{"compound": "MnCoS2", "space_group": "#164", "method": "PBEsol", "lattice constant a [Å]": 3.270, "lattice constant c [Å]": 5.343, "density [g/cm³]": 5.972, "mean distance to the nearest neighbour [Å]": 2.294, "shortest distance between two atoms [Å]": 2.274}
{"compound": "Zr4Ti4N5", "space_group": "#115", "system": "Pb dopant on a Ti site (Pb_Ti) (site 1 of 2), 1 out of 8", "method": "LDA", "remark": "doubtful: it includes the strain energy of another functional's geometry", "substitution energy [eV]": 2.23}
{"compound": "ordered Ga0.8Al0.2As", "space_group": "#82", "system": "(1 0 0) surface plane, slab thickness = 4.5 Å", "method": "PBE", "work function [eV]": 4.83}
{"compound": "ordered Ga0.2Al0.8Sb", "space_group": "#8", "system": "Cd dopant on an Al site (Cd_Al) (site 1 of 2), 1 out of 12", "method": "PBE", "remark": "doubtful: it includes the strain energy of another functional's geometry", "substitution energy [eV]": 0.72}
{"compound": "CsKAgBiBr6", "space_group": "F-43m", "method": "PBEsol", "lattice constant a [Å]": 11.15, "density [g/cm³]": 4.634, "mean distance to the nearest neighbour [Å]": 2.992, "mean distance from Br to its 2 nearest neighbours [Å]": 2.789}
{"compound": "ordered Na0.5Li0.5NbO3", "space_group": "#146", "system": "neutral interstitial Li (Li_i), 40-atom simulation cell", "method": "PBE+rVV10L", "remark": "doubtful", "net spin moment of the cell [μB]": 0.082, "largest spin moment on one atom [μB]": 0.015}
{"compound": "ordered Hf0.75Zr0.25C", "space_group": "#221", "method": "r2SCAN", "density [g/cm³]": 11.09, "mean distance to the nearest neighbour [Å]": 2.329, "lattice constant a [Å]": 4.658, "mean distance from Hf to its 6 nearest neighbours [Å]": 2.329, "mean distance from Zr to its 6 nearest neighbours [Å]": 2.329}
{"compound": "ScAl2N3", "space_group": "#164", "system": "(0001) surface plane, slab thickness = 12.7 Å", "method": "BLYP", "electron affinity [eV]": 0.34}
{"compound": "Zr2CN", "space_group": "#166", "system": "(11-20) surface plane, slab thickness = 6.5 Å", "method": "r2SCAN", "remark": "doubtful: it includes the strain energy of another functional's geometry", "surface energy [J/m2]": 3.19}
{"compound": "PbFCl-type yttrium oxychloride", "system": "neutral O vacancy defect (Vac_O), 24-atom supercell, referenced to the pure elements", "method": "PBEsol", "remark": "doubtful: it includes the strain energy of another functional's geometry", "defect formation energy [eV]": 6.67}
{"compound": "VNb2CN2", "space_group": "P-6m2", "system": "Bi substituting for V, 1 in 4", "method": "SCAN", "density of states within about 0.4 eV of the Fermi level [states/eV per atom]": 0.455}
{"compound": "ordered GeS0.5Se0.5", "space_group": "#26", "system": "free-standing 2D crystal, number of layers: 3", "method": "rVV10", "mean distance to the nearest neighbour [Å]": 2.514, "height between the outermost atoms [Å]": 13.64, "mean spacing of the layers [Å]": 5.504}
{"compound": "CaMnO3", "space_group": "Pnma", "system": "(100) surface, 8.0 Å film", "method": "PBE", "remark": "not the ground state", "ionization energy [eV]": 5.49}
{"compound": "cadmium stannate (Cd2SnO4)", "space_group": "#55", "system": "(0 1 0) surface plane, slab thickness = 9.9 Å", "method": "PBE", "electron affinity [eV]": 5.22}
{"compound": "InGa2Al3As6", "space_group": "P1", "system": "C substituting for As (site 4 of 6), 1 in 12", "method": "PBE", "substitution energy [eV]": 2.84}
{"compound": "C15 HfW2", "system": "Zr dopant on a Hf site (Zr_Hf), 1 out of 8", "method": "optB86b-vdW", "remark": "doubtful: it includes the strain energy of another functional's geometry", "substitution energy [eV]": 0.05}
{"compound": "In3P2As", "space_group": "#119", "method": "PET-OMAD-S (machine-learned potential)", "lowest optical phonon at the zone centre (negative if imaginary) [cm⁻¹]": 55.35}
{"compound": "MgRuN2", "space_group": "R3m", "system": "(11-20) surface, 6.5 Å film", "method": "SevenNet-l3i5 (machine-learned potential)", "surface energy [J/m2]": 0.64}
{"compound": "galena (PbS)", "space_group": "Fm-3m", "system": "(001) surface, 14.9 Å film", "method": "r2SCAN", "electron affinity [eV]": 3.34, "measured": "PbS (Fm-3m): electron affinity = 4.6 eV (300 K)"}
{"compound": "Cd3Zn3Se3TeS2", "space_group": "#8", "method": "PBEsol", "hole mass (harmonic mean over directions) [m_e]": 0.232, "energy of mixing from CdZnSeTe and CdZnSeS in the R3m structure [meV/atom]": -2.325}
{"compound": "Li3BN2", "space_group": "I41/amd", "system": "Si substituting for N, 1 in 8", "method": "PBEsol", "remark": "doubtful", "net spin moment of the cell [μB]": 0.500, "largest spin moment on one atom [μB]": 0.099}
{"compound": "SnMgO2", "space_group": "#11", "method": "PBEsol", "volume [Å³/atom]": 15.9}
{"compound": "ordered Ge0.5Si0.5O2", "space_group": "#14", "system": "(0 0 1) surface plane, slab thickness = 9.4 Å", "method": "HSE06@PBE", "theoretical band gap [eV]": 4.49}
{"compound": "PtSeTe", "space_group": "P3m1", "system": "neutral Se vacancy, 27-atom cell, from the pure elements", "method": "PBE", "remark": "doubtful: it includes the strain energy of another functional's geometry", "defect formation energy [eV]": 1.56}